According to r²SCAN, Ca4Au in Pm-3m (remark: without LO-TO splitting) has a top zone-centre optical mode of 215 1/cm.
At the HSE level, Sc2YAlO6 in R-3 shows a calculated lowest direct bandgap of 6.245 eV.
According to SCAN+rVV10, Hf2SiGeO8 in C222 has a conduction-band effective mass of 0.59 m_e.
According to MACE-MPA-0 (machine-learned potential), Hf4AlB2Te in P-6m2 has a Voigt–Reuss–Hill shear modulus of 72.92 GPa, an isotropic Young's modulus in the Voigt–Reuss–Hill (VRH) scheme of 185.8 GPa, an elastic constant C11 of 221.1 GPa, an elastic constant C12 of 100.1 GPa, an elastic constant C13 of 94.92 GPa and an elastic constant C33 of 210.4 GPa.